First-principles data

With r²SCAN, we obtain for the (110) facet of HfCu₂Se₂Te (C2/m) (film thickness 7.7 Å) a theoretical minimum direct band gap of 1.335 eV.
Calculations on the (010) facet of Ga₂InP₂Sb (Imm2) (film thickness 10.3 Å) with r²SCAN+rVV10 yield a theoretical minimum direct band gap of 0.465 eV.
With HSEsol, we obtain for the (10-10) surface of MgCd2Se3 (P-3m1) (6.8 Å film) a theoretical minimum direct band gap of 1.583 eV.
With HISS, we obtain for the (110) facet of Zn₂SrCs₂S₄ (C2/m) (film thickness 11.8 Å) a theoretical minimum direct band gap of 3.950 eV.
With sX-LDA, we obtain for an isolated sheet of ZnSnSeTe (P6₃mc) (2L) a theoretical minimum direct band gap of 1.389 eV.
Calculations on the (010) facet of GaScN₂ (C2/m) (film thickness 4.6 Å) with HSE06 (remark: doubtful: the cell's symmetry or starting geometry may have kept it from a lower structure) yield a theoretical minimum direct band gap of 0.596 eV.
Calculations on the (010) surface of AgCuGeSe3 (Cc) (12.1 Å film) with HSE06 yield a theoretical minimum direct band gap of 0.944 eV.
Calculations on SnBaS₃ (Pnma) with HSEsol yield a theoretical minimum direct band gap of 1.938 eV.
With HSEsol, we obtain for the (100) facet of BaHAt (P4/nmm) (film thickness 11.8 Å) a theoretical minimum direct band gap of 3.598 eV.
Calculations on the (11-20) facet of Al₂YbSi₂ (P-3m1) (film thickness 4.1 Å) with r²SCAN (remark: doubtful) yield a theoretical minimum direct band gap of 0.214 eV.
With HSE06, we obtain for CsCNSe (Pnma) a theoretical minimum direct band gap of 4.833 eV.
With HSE06, we obtain for the (100) surface of Pb2Sn2S3Te (P-1) (20.7 Å film) (remark: doubtful: the cells may differ in a second way, such as a distortion that only some of them made, so their differences needn't come from the stated change) a theoretical minimum direct band gap of 0.562 eV.
Calculations on the (11-20) surface of InSbTe2 (R3m) (4.3 Å film) with sX-LDA yield a theoretical minimum direct band gap of 1.261 eV.
With HSE06, we obtain for the (100) facet of AlScN₂ (P4/nmm) (film thickness 12.3 Å) a theoretical minimum direct band gap of 1.771 eV.
With HSE06, we obtain for the (11-20) facet of Zn₂BaSb₂ (P-3m1) (film thickness 9.1 Å) a theoretical minimum direct band gap of 1.414 eV.
Calculations on the (100) facet of Al₂S₃ (aluminium sulfide) (C2/m) (film thickness 22.3 Å) with TM yield a theoretical minimum direct band gap of 1.843 eV. Experiment gives bulk Al2S3 (α, P61) a band gap of 4.1 eV (300 K).